DFT results

Crystal; Case; Theory; Remark; Result
a-InGaZnO4 (cooling rate 270 K/ps); "Ga atom (bonded to 4 O; 3.54 Å from the defect) at an O vacancy (charge +2; the missing O was bonded to 3 In and 1 Ga; nearest metals In at 2.2 Å, In at 2.3 Å, Ga at 2.3 Å, In at 2.7 Å and In at 3.4 Å)"; HSE06 on r²SCAN geometries; "such values missed their lab check; a learned potential made the glass; the structure isn't a minimum in HSE06"; ⁷¹Ga NMR quadrupolar coupling parameter C_Q -18.1 MHz
amorphous multicomponent oxide with In, Ga and Zn cations in a mole ratio of 1:2:1; "Ga atom (bonded to 4 O; 3.63 Å from the defect) at an O vacancy (charge +2; the missing O was bonded to 2 In and 1 Ga; nearest metals Ga at 2.0 Å, In at 2.0 Å, In at 2.9 Å, In at 3.4 Å and Ga at 3.5 Å)"; DFT (r2SCAN); "such values missed their lab check; a learned potential made the glass; includes a lasting rearrangement of the glass"; "⁷¹Ga NMR quadrupolar coupling parameter C_Q 13.7 MHz; EFG asymmetry parameter η 0.17"
glassy Ga2O3; "Ga atom (bonded to 5 O; 3.93 Å from the defect) at an O vacancy holding one H (charge -1; as H on metal; the missing O was bonded to 4 Ga; nearest metals Ga at 1.9 Å, Ga at 2.1 Å, Ga at 2.2 Å, Ga at 2.3 Å and Ga at 3.2 Å)"; DFT (r2SCAN); "such values missed their lab check; a learned potential made the glass; metals trap two of the electrons, and in HSE06 such forms are almost never as stable as charge +1"; "⁷¹Ga NMR quadrupolar coupling parameter C_Q 17.4 MHz; EFG asymmetry parameter η 0.63"
amorphous In-Ga mixed oxide with a molar In-to-Ga ratio of 1:1; "Ga atom (bonded to 4 O and 1 H; to 5 O without the defect; 2.08 Å from the defect) at an O vacancy holding one H (charge +1; as H on metal; the missing O was bonded to 2 In and 2 Ga; nearest metals In at 2.2 Å, Ga at 2.4 Å, Ga at 2.4 Å, In at 2.8 Å and Ga at 3.4 Å)"; DFT (r2SCAN); "such values missed their lab check; a learned potential made the glass"; "⁷¹Ga NMR quadrupolar coupling parameter C_Q 21.7 MHz; EFG asymmetry parameter η 0.69"